Within r2SCAN+rVV10, the etch step F2(g) → F (on a further Si and a further Si) + F (on a further Si), with the surface's Si-Si and Si-Si parted (the first reaction of F2 near the Si-O back bond of (*O)2(*SiH)SiH; O inserted in two of its back bonds) on Si(100)-(2×1), with one H on each dimer atom (1.18 nm² cell) is found to have a dipole change Δμ per cell along the outward surface normal (adsorbed-product state minus starting surface) of 0.04 e Å.